DFT results

When orthorhombic Tc$_5$Re$_4$Ge (space group Amm2, No. 38) is calculated with the RPA on the bulk modulus (on r²SCAN's orbitals), the RPA bulk modulus is 324 GPa.
When Zr2Ir2SbAs (space group P-4m2) is calculated with the RPA on the bulk modulus (on r²SCAN's orbitals), the RPA bulk modulus is 182 GPa.
When orthorhombic Hg$_2$AuRh$_3$Y$_2$ (space group Pmmm, No. 47) is calculated with the RPA on the bulk modulus (on r²SCAN's orbitals), the RPA bulk modulus is 142 GPa.
We ran the RPA on the bulk modulus (on r²SCAN's orbitals) on hexagonal OsRe$_4$WC$_4$ (space group P$\bar{6}$m2, No. 187) and found that its RPA bulk modulus is 408 GPa.
When rhombohedral MoVTi$_2$B$_8$ (space group R3m, No. 160) is calculated with the RPA on the bulk modulus (on r²SCAN's orbitals), the RPA bulk modulus is 267 GPa.
When monoclinic Al$_2$CaO$_4$ (space group P2$_1$/m, No. 11) is calculated with the RPA on the bulk modulus (on r²SCAN's orbitals), the RPA bulk modulus is 169 GPa.
When cubic BaKAs (space group F$\bar{4}$3m, No. 216) is calculated with the RPA on the bulk modulus (on r²SCAN's orbitals), the RPA bulk modulus is 25 GPa.
When hexagonal Ti$_4$RhN$_3$ (space group P6$_3$/mmc, No. 194) is calculated with the RPA on the bulk modulus (on r²SCAN's orbitals), the RPA bulk modulus is 248 GPa.
We ran the RPA on the bulk modulus (on r²SCAN's orbitals) on ZrWN2 (space group Pnma) and found that its RPA bulk modulus is 317 GPa.
When hexagonal V$_4$TaN$_5$ (space group P$\bar{6}$m2, No. 187) is calculated with the RPA on the bulk modulus (on r²SCAN's orbitals), the RPA bulk modulus is 326 GPa.